## bare W(110) surface, tris(methylcyclopentadienyl)yttrium adsorbed on a full inhibitor layer of (dimethylamino)trimethylsilane (bound by SiMe3(NMe2) → SiC5H14N* + ½ H2; 2.0 per nm²), surface cell area 1.48 nm², p = 10 Pa
transition-state theory on optB88-vdW//r²SCAN+rVV10 results
remark: not checked against measurements; with estimated vibrations
log10 of the equilibrium fractional coverage by the intact molecule at 250 °C, ignoring reactions: -4.5

## bare Cu(111) surface, bis(ethylcyclopentadienyl)ruthenium adsorbed on a full inhibitor layer of 1,3-diisopropylimidazol-2-ylidene (bound by IiPr → IiPr*; 1.3 per nm²), surface cell area 1.48 nm², p = 10 Pa
transition-state theory on rev-vdW-DF2//r²SCAN+rVV10 results
remark: not checked against measurements; with estimated vibrations
log10 of the equilibrium fractional coverage by the intact molecule at 250 °C, ignoring reactions: -8.7

## amorphous Ta2O5 with 4.7 OH per nm², carrying the product of O-H* + Ru(acac)2(CO)2 → O-Ru(acac)(CO)2* + Hacac, H2 adsorbed, 1.27 nm² cell, gas at 10 Pa
transition-state theory on r²SCAN+rVV10 results
remark: not checked against measurements; one patch of a glass that a learned potential made; the precursor's own reaction is doubtful; the reference surface relaxed to a lower form; the slab has a lower form
log10 of the equilibrium fractional coverage by the intact molecule at 250 °C, ignoring reactions: -7.3

## Ru(0001), with a quarter layer of O in hcp hollows (2×2), bis(ethylcyclopentadienyl)ruthenium adsorbed on a full inhibitor layer of butanethiol (bound by BuSH → C4H9S* + ½ H2; 5.7 per nm²), less one molecule per cell,, 1.76 nm² cell, gas at 10 Pa
transition-state theory on rev-vdW-DF2//r²SCAN+rVV10 results
remark: not checked against measurements; the reference layer relaxed to a lower form; with estimated vibrations
log10 of the equilibrium fractional coverage by the intact molecule at 250 °C, ignoring reactions: -9.9

## Co native oxide surface model: wurtzite CoO(0001), 5.7 OH/nm², all bridging, ethanol adsorbed, surface cell area 1.40 nm², p = 10 Pa
transition-state theory on r²SCAN+rVV10 results
remark: not checked against measurements; includes a rearrangement of the surface
log10 of the equilibrium fractional coverage by the intact molecule at 250 °C, ignoring reactions: -1.6

## α-cristobalite SiO2(101) with 4.9 Si-H per nm², methoxo(methyl)bis(methylcyclopentadienyl)hafnium adsorbed, 1.63 nm² cell, gas at 10 Pa
transition-state theory on r²SCAN+rVV10 results
remark: not checked against measurements
log10 of the equilibrium fractional coverage by the intact molecule at 250 °C, ignoring reactions: -9.4

## hydroxylated monoclinic ZrO2(-111), with 4.5 bridging OH per nm², carrying the product of O-H* + MoO2(acac)2 → O-MoO2(acac)* + Hacac, H2 adsorbed, surface cell area 1.33 nm², p = 10 Pa
transition-state theory on rev-vdW-DF2//r²SCAN+rVV10 results
remark: not checked against measurements
log10 of the equilibrium fractional coverage by the intact molecule at 250 °C, ignoring reactions: -8.1

## hydroxylated wurtzite ZnO(0001), with 5.6 bridging OH per nm², MoCl5 adsorbed on a full inhibitor layer of aniline (bound by aniline + OH* → C6H6N* + H2O; 4.9 per nm²), 1.44 nm² cell, gas at 10 Pa
transition-state theory on optB88-vdW//r²SCAN+rVV10 results
remark: not checked against measurements; the adsorbed precursor is ionized, so this holds only at about one per cell; the polar slab has an unscreened field; with estimated vibrations
log10 of the equilibrium fractional coverage by the intact molecule at 400 °C, ignoring reactions: -5.8